Simulation summary

## BaPb5O6 (C2/m)
DFT (PBEsol) results
remark: doubtful
harmonic mean of the directional hole effective masses: 0.637 m0

## Ba2ZnO3 (Immm), -1% axial strain in the [100] direction
r2SCAN meta-GGA results
remark: doubtful
harmonic mean of the directional hole effective masses: 1.662 m0

## C8H4N2Se2 (P21/c), keeping the C8H4N2S2 lattice
r2SCAN+D3(BJ) results
harmonic mean of the directional hole effective masses: 2.231 m0

## C10HgMn2O10 (P-1), under 3 GPa
r2SCAN+rVV10 results
harmonic mean of the directional hole effective masses: 2.904 m0

## ordered Ag2Si0.5Ge0.5S3 (Cm), under 6 GPa
MS1 results
harmonic mean of the directional hole effective masses: 0.799 m0

## Rb2LiAsF6 (Fm-3m), -1.2% axial strain in the [001] direction
DFT (PBEsol) results
remark: doubtful
harmonic mean of the directional hole effective masses: 2.429 m0

## MgTe (F-43m), at 3 GPa
GLLB-SC results
harmonic mean of the directional hole effective masses: 0.487 m0

## YSc2AlN4 (Cm)
optB88-vdW results
harmonic mean of the directional hole effective masses: 0.489 m0

## chalcopyrite ZnSiAs2 (I-42d), +3.6% axial strain in the [001] direction
r2SCAN meta-GGA results
harmonic mean of the directional hole effective masses: 0.189 m0
elastic strain energy: 7.253 meV atom⁻¹
axial stress under uniaxial loading (tensile positive): 3.179 GPa

## chalcopyrite CuAlSe2 (I-42d)
r2SCAN meta-GGA results
harmonic mean of the directional hole effective masses: 0.489 m0

## CdGa2O4 spinel, under 4 GPa
OFR2 results
harmonic mean of the directional hole effective masses: 1.475 m0

## MgC2 (P42/mnm), (100) plane strained biaxially by -1.5%
HSE06 hybrid DFT results
remark: doubtful
harmonic mean of the directional hole effective masses: 1.311 m0

## B6As5Sb (Cm), biaxially strained by +2% in the (001) plane, cell otherwise fixed
GLLB-SC results
harmonic mean of the directional hole effective masses: 0.246 m0

## Ca2GaNbO6 (I4/m)
DFT (PBEsol) results
remark: doubtful: two programs disagree under PBEsol
harmonic mean of the directional hole effective masses: 2.134 m0

## chalcopyrite MgSiP2 (I-42d)
LAK results
harmonic mean of the directional hole effective masses: 0.406 m0

## PbGe2Br6 (C2/m)
rSCAN results
remark: doubtful
harmonic mean of the directional hole effective masses: 1.085 m0

## Na5H4F (R-3m), (0001) plane strained biaxially by +1%
DFT (PBEsol) results
harmonic mean of the directional hole effective masses: 2.153 m0
elastic strain energy: 0.397 meV atom⁻¹
average of the two in-plane principal stresses (tension taken as positive): 0.635 GPa

## C10H12P2O4 (P-1)
rVV10 results
harmonic mean of the directional hole effective masses: 2.192 m0

## PCl5 (P4/nmm)
DFT-LDA results
harmonic mean of the directional hole effective masses: 1.848 m0

## Ba3Mg2Cu2As4 (P-3m1)
TASK results
harmonic mean of the directional hole effective masses: 0.195 m0

## MgCdBeZnS4 (I-4)
r2SCAN meta-GGA results
harmonic mean of the directional hole effective masses: 0.547 m0

## alpha-AgGaO2, +1.6% axial strain in the [0001] direction
LAK results
harmonic mean of the directional hole effective masses: 0.904 m0
elastic strain energy: 3.683 meV atom⁻¹
axial stress under uniaxial loading (tensile positive): 6.019 GPa

## CaAgTeF (P4/nmm), +1% strain along [001], no Poisson relaxation
HSE06 hybrid DFT results
remark: doubtful
harmonic mean of the directional hole effective masses: 0.615 m0

## Pd2GeS6 (C2/m)
r2SCAN+D3(BJ) results
harmonic mean of the directional hole effective masses: 1.113 m0

## CdAuF5 (P-1), (001) plane strained biaxially by -2.25%
r2SCAN meta-GGA results
harmonic mean of the directional hole effective masses: 1.875 m0
elastic strain energy: 3.870 meV atom⁻¹
average of the two in-plane principal stresses (tension taken as positive): -1.783 GPa

## ordered ZnSiP1.5Sb0.5 (C2)
PBEsol+D3 results
harmonic mean of the directional hole effective masses: 0.218 m0

## MgLaLuO4 (Aem2), under 2 GPa
SCAN results
remark: doubtful
harmonic mean of the directional hole effective masses: 1.859 m0

## K2SI3Br3 (Fmm2), biaxially strained by +2.4% in the (001) plane, cell otherwise fixed
r2SCAN+D3(BJ) results
remark: doubtful
harmonic mean of the directional hole effective masses: 0.894 m0

## W2MoSe4Te2 (P3m1)
SCAN results
harmonic mean of the directional hole effective masses: 0.690 m0

## C4H10N2O4 (P21/c)
rVV10 results
remark: doubtful
harmonic mean of the directional hole effective masses: 3.100 m0

## InGa6As7 (R3m), keeping the InGa6P7 lattice
DFT (PBEsol) results
harmonic mean of the directional hole effective masses: 0.197 m0

## C2H8N4O3 (P21/c)
optB86b-vdW results
remark: doubtful
harmonic mean of the directional hole effective masses: 4.794 m0